DFT results

r2SCAN on HSE06 geometries gives the (Zn_Al–Li_Al) defect complex in w-AlN (charge 0, spin 3/2, about Cs symmetry, nucleus: N with 3 Al at 1.86 to 1.87 Å and 1 Li at 2.02 Å, 3.29 Å from the atom with the most spin) (remark: in a test radical the isotropic part was over 25% off the all-electron value) a ¹⁴N isotropic hyperfine coupling constant of 6.76 MHz and a dipolar hyperfine coupling T of ¹⁴N (A∥ = A_iso + 2T) of 2.69 MHz.
PBEsol on HSE06 geometries gives the (Mn_Ga–Ca_Ga) defect complex in hexagonal GaN (charge -1, spin 2, about Cs symmetry, nucleus: N with 1 Mn at 1.87 Å, 2 Ga at 1.91 Å and 1 Ca at 2.26 Å, 1.87 Å from the atom with the most spin) a ¹⁴N isotropic hyperfine coupling constant of 0.81 MHz, a dipolar hyperfine coupling T of ¹⁴N (A∥ = A_iso + 2T) of -1.40 MHz, a ¹⁴N nuclear quadrupole coupling constant of -1.84 MHz and a site spin magnetisation (Voronoi-cell integration) of 0.039 electrons.
HSE predicts that Be_B in hexagonal BN (at the measured lattice, charge 0, spin 1/2, about C2v symmetry, nucleus: N with 3 B at 1.44 to 1.47 Å, 4.45 Å from the atom with the most spin) has a ¹⁴N isotropic hyperfine coupling constant of 2.65 MHz, a dipolar hyperfine coupling T of ¹⁴N (A∥ = A_iso + 2T) of 3.30 MHz, a site spin magnetisation (Voronoi-cell integration) of 0.063 electrons, a s contribution to the site's PAW-sphere spin magnetisation of 0.002 electrons and a p-orbital spin population in the atom's PAW sphere of 0.045 electrons.